Calculated properties

We ran r²SCAN+rVV10 on a free-standing (-111) slab of monoclinic (P21/c) HfO2 with 5 cation layers (after replacement of 4 O with 4 NH per 44 Å² on each of the two surfaces) (remark: not checked against measurements) and found that its mean bond length in cation layer 1 (counted from the surface, mean of both faces) is 2.153 Å, its mean bond length in cation layer 2 (counted from the surface, mean of both faces) is 2.128 Å and its mean bond length in cation layer 3 (counted from the surface, mean of both faces) is 2.123 Å.
We ran r²SCAN+rVV10 on a free-standing (-101) slab of monoclinic (P21/c) Hf0.5Zr0.5O2 with 8 cation layers (Hf and Zr on alternating planes, each surface covered with 1 NH3 per 35 Å² cell) (remark: not checked against measurements) and found that its mean bond length in cation layer 1 (counted from the surface, mean of both faces) is 2.100 Å, its mean bond length in cation layer 2 (counted from the surface, mean of both faces) is 2.132 Å, its mean bond length in cation layer 3 (counted from the surface, mean of both faces) is 2.137 Å and its mean bond length in cation layer 4 (counted from the surface, mean of both faces) is 2.135 Å.